Computed values

[r²SCAN] lanthanum magnesium iridium oxide La5MgIr3O16 (P-1): B/G = 2.28, vl = 5.47 km/s, transverse speed of sound = 2.88 km/s, vm = 3.22 km/s, TD = 410 K, minimum lattice thermal conductivity = 1.1 W/m·K